1. OH-terminated α-cristobalite SiO2(101) with 4.9 single Si-OH groups per nm², band of the twist of CH2 bonded to two C (the lower in wavenumber of 2 such; one mode per cell) at the reacting site after the step Ru(chd)(CO)3 → Ru(chd)(CO)2* + CO (chd = 1,3-cyclohexadiene), cell area 1.6 nm²: r2SCAN+rVV10 (remark: such values missed their lab check in r2SCAN+rVV10; the product may have lower forms) harmonic vibrational wavenumber ν̃ 1206 1/cm, harmonic vibrational frequency upon H-to-D isotopic substitution 922 1/cm
2. o-hafnia (space group Pca21, orthorhombic), Y(Hf)–H(i) complex, charge -2, C1 symmetry, local vibrational mode: the highest of 3: PBEsol at r2SCAN's lattice harmonic vibrational frequency (96-site supercell, single k-point) 1450 1/cm
3. dimerized Si(100) slab (2×1 reconstruction, one terminal H per dimer atom), band of the O-C stretch of CH3 bonded to O (mixed with the symmetric Hf-O stretch of O bonded to C and Hf; the higher in wavenumber of 2 such; one mode per cell) at the reacting site after the step Si-H* + Hf(OMe)4 → Si-Hf(OMe)3* + MeOH, cell area 1.2 nm²: rev-vdW-DF2 (remark: the product may have lower forms) harmonic vibrational wavenumber ν̃ 1189 1/cm
4. TiN(111) with a full layer of O on the sites of the next N layer and H on one O in three, band of the antisymmetric Ti-O stretch of OH bonded to three Ti (2 modes per cell) at the reacting site before the step O-H* + SiMe3(NMe2) → O-SiMe3* + HNMe2, cell area 0.9 nm²: rev-vdW-DF2 (remark: such values missed their lab check in r2SCAN+rVV10; an idealized termination; less sure, as it couples to atoms that were held) intensity-weighted centroid of the harmonic frequencies 328 1/cm
5. InGaZnO4 (amorphous, surface OH: 6.9 nm⁻²), band of the bend of OH bonded to Ga and In (one mode per cell) at the reacting site after the step O-H* + O-SiH2(NHtBu)* → (O)2SiH2* + tBuNH2 (earlier: SiH2(NHtBu)2 binds at O-H and loses NHtBu as tBuNH2), cell area 1.2 nm²: rev-vdW-DF2 (remark: such values missed their lab check in r2SCAN+rVV10; one small patch, and a learned potential made the glass; the product may have lower forms) harmonic vibrational wavenumber ν̃ 927 1/cm
6. 2H-WS2 (space group P63/mmc), Mo on W's site next to interstitial H, 2H polytype, at the measured lattice, charge +1, Cs symmetry, local vibrational mode: the 2nd highest of 5: RPBE ω_harm 1576 1/cm
7. adsorbate-free Ru(0001), band of the skeletal bend at Si bonded to three C and three Ru (mixed with the symmetric Ru-Si stretch of Si bonded to three C and three Ru; Ru-C stretch of CH3 bonded to Ru and Si; one mode per cell) at the reacting site after the step SiHMe3 → SiMe3* + H*, cell area 1.0 nm²: rev-vdW-DF2 (remark: such values missed their lab check in r2SCAN+rVV10; the product may have lower forms) harmonic vibrational wavenumber ν̃ 326 1/cm
8. adsorbate-free Cu(111), band of the bend of CH bonded to two C and Cu (mixed with the C-C stretch of CH bonded to two C and Cu; C-C stretch of CH bonded to two C; the highest in wavenumber of 8 such; 2 modes per cell) at the reacting site after the step RuCp2 → Ru(C5H5)* + C5H5*, cell area 0.9 nm²: r2SCAN+rVV10 (remark: such values missed their lab check in r2SCAN+rVV10; the product may have lower forms) intensity-weighted centroid of the harmonic frequencies 1414 1/cm, harmonic vibrational frequency upon H-to-D isotopic substitution 1292 1/cm
9. β-Si3N4(0001) covered with NH2 (6.0 nm⁻²) and NH (6.0 nm⁻²), band of the symmetric N-H stretch of hydrogen-bonded NH2 bonded to Hf and Si (one mode per cell) at the reacting site before the step N-HfCl3* + N2H4 → N-HfCl2(NHNH2)* + HCl (earlier: HfCl4 binds at N-H and loses Cl as HCl), cell area 1.5 nm²: rev-vdW-DF2 (remark: such values missed their lab check in r2SCAN+rVV10) harmonic vibrational wavenumber ν̃ 3267 1/cm
10. hydroxylated hexagonal La2O3(0001), with 10.0 OH per nm², band of the bend of OH bonded to two La (the highest in wavenumber of 3 such; one mode per cell) at the reacting site before the step O-H* + HfCl4 → O-HfCl3* + HCl, 1.2 nm² cell: rev-vdW-DF2 (remark: such values missed their lab check in r2SCAN+rVV10; one of several forms of this termination) harmonic vibrational wavenumber ν̃ 746 1/cm
11. w-aluminum nitride, Y(Al)–N(i) complex, charge -1, Cs symmetry, local vibrational mode: the 2nd highest of 2, mainly a stretch of Al-N: RPBE at r2SCAN's lattice (remark: may lie within the host's longitudinal optical band) ω_harm 902 1/cm
12. zinc-blende InP (space group F-43m), N on P's site next to O on P's site, charge +1, Cs symmetry, local vibrational mode: the 2nd highest of 6: RPBE at r2SCAN's lattice (remark: the structure may be metastable in r2SCAN) harmonic vibrational frequency (64-site supercell, single k-point) 421 1/cm
13. baddeleyite (zirconium dioxide), C(O)–Y(Zr) complex, charge -1, at a 4-fold site of O, C1 symmetry, local vibrational mode: the only one, an asymmetric Zr-C-Zr stretch: r2SCAN (remark: its lab check passed, but had no case like this; may lie within the host's longitudinal optical band) ω_harm 834 1/cm
14. 4H-silicon carbide, B(Si)–Ga(Si) complex, 4H polytype, charge -1, C1 symmetry, local vibrational mode: the 2nd highest of 3, in a phonon gap: HSE06 at r2SCAN's lattice (remark: its lab check passed, but had no case like this) harmonic vibrational frequency (96-site supercell, single k-point) 715 1/cm
15. wurtzite GaN (space group P63mc), Fe on Ga's site next to Si on Ga's site, charge 0, C1 symmetry, local vibrational mode: the 8th highest of 8, in a phonon gap: r2SCAN (remark: its lab check passed, but had no case like this) ω_harm 382 1/cm, harmonic frequency with the defect's ²⁸Si replaced by ³⁰Si 377 1/cm
16. adsorbate-free Mo(110), band of the antisymmetric deformation of CH3 bonded to Ga (2 modes per cell) at the reacting site after the step GaMe3 → GaMe2* + Me*, cell area 1.1 nm²: rev-vdW-DF2 (remark: such values missed their lab check in r2SCAN+rVV10; the product may have lower forms) intensity-weighted centroid of the harmonic frequencies 1392 1/cm